Calculated properties

Crystal; Case; Theory; Remark; Electron-impact TICS at 70 eV [Å²]; Electron-impact TICS at 100 eV [Å²]; Electron-impact TICS at 200 eV [Å²]; Electron-impact TICS at 500 eV [Å²]; Electron-impact TICS at 1000 eV [Å²]
gaseous Zn(CH2SiMe3)Cl; name: chloro(trimethylsilylmethyl)zinc; binary-encounter-Bethe (BEB) theory on Hartree-Fock orbitals with an ωB97M-V threshold; not checked against measurements; 20.0; 19.4; 15.4; 9.20; 5.66
gaseous YH(NHMe)2; name: hydridobis(methylamido)yttrium; binary-encounter-Bethe (BEB) theory on Hartree-Fock orbitals with an ωB97M-V threshold; "not checked against measurements; Hartree-Fock's electronic state may differ from DFT's"; 15.8; 15.3; 12.0; 7.03; 4.25
gaseous SiClBrI; name: bromochloroiodosilyl radical; binary-encounter-Bethe (BEB) theory on Hartree-Fock orbitals with an ωB97M-V threshold; not checked against measurements; 14.7; 13.6; 10.1; 5.62; 3.33
gaseous SiH2(AsH3); name: (arsine)dihydridosilicon; binary-encounter-Bethe (BEB) theory on Hartree-Fock orbitals with an ωB97M-V threshold; not checked against measurements; 9.85; 8.96; 6.46; 3.52; 2.07
gaseous WOS2; name: oxodisulfidotungsten; binary-encounter-Bethe (BEB) theory on Hartree-Fock orbitals with an ωB97M-V threshold; "not checked against measurements; Hartree-Fock's electronic state may differ from DFT's"; 12.7; 12.2; 9.48; 5.51; 3.33
gaseous HfCl4(PMe3); name: tetrachloro(trimethylphosphine)hafnium; binary-encounter-Bethe (BEB) theory on Hartree-Fock orbitals with an ωB97M-V threshold; "not checked against measurements; Hartree-Fock's electronic state may differ from DFT's"; 27.1; 26.1; 20.4; 11.8; 7.10
gaseous Sn(vinyl)4; name: tetravinyltin; binary-encounter-Bethe (BEB) theory on Hartree-Fock orbitals with an ωB97M-V threshold; not checked against measurements; 23.4; 22.4; 17.4; 9.99; 6.01
gaseous AsOI; name: iodooxoarsenic; binary-encounter-Bethe (BEB) theory on Hartree-Fock orbitals with an ωB97M-V threshold; not checked against measurements; 9.58; 9.05; 6.90; 3.93; 2.35
gaseous SeH(SMe); name: hydrido(methanethiolato)selenium; binary-encounter-Bethe (BEB) theory on Hartree-Fock orbitals with an ωB97M-V threshold; not checked against measurements; 11.2; 10.5; 7.85; 4.40; 2.62
gaseous AlBr; name: aluminium monobromide; binary-encounter-Bethe (BEB) theory on Hartree-Fock orbitals with an ωB97M-V threshold; not checked against measurements; 7.61; 6.88; 4.93; 2.67; 1.57
gaseous RhBr4; name: rhodium tetrabromide; binary-encounter-Bethe (BEB) theory on Hartree-Fock orbitals with an ωB97M-V threshold; "not checked against measurements; its ionization threshold is unsure; Hartree-Fock's electronic state may differ from DFT's"; 18.7; 17.9; 13.9; 8.01; 4.82
gaseous ZnH(OMe); name: hydrido(methoxo)zinc; binary-encounter-Bethe (BEB) theory on Hartree-Fock orbitals with an ωB97M-V threshold; not checked against measurements; 7.59; 7.64; 6.53; 4.21; 2.69
gaseous GaCl(OH2); name: aquachlorogallium; binary-encounter-Bethe (BEB) theory on Hartree-Fock orbitals with an ωB97M-V threshold; not checked against measurements; 8.77; 8.52; 6.86; 4.21; 2.63
gaseous Zr(SiMe3)Cl3; name: trichloro(trimethylsilyl)zirconium; binary-encounter-Bethe (BEB) theory on Hartree-Fock orbitals with an ωB97M-V threshold; "not checked against measurements; Hartree-Fock's electronic state may differ from DFT's"; 24.7; 23.8; 18.5; 10.7; 6.41
gaseous SiFBr2; name: dibromofluorosilyl radical; binary-encounter-Bethe (BEB) theory on Hartree-Fock orbitals with an ωB97M-V threshold; not checked against measurements; 10.9; 10.5; 8.12; 4.70; 2.83
gaseous GaCl2(NHtBu); name: (tert-butylamido)dichlorogallium; binary-encounter-Bethe (BEB) theory on Hartree-Fock orbitals with an ωB97M-V threshold; not checked against measurements; 20.8; 20.4; 16.3; 9.76; 6.00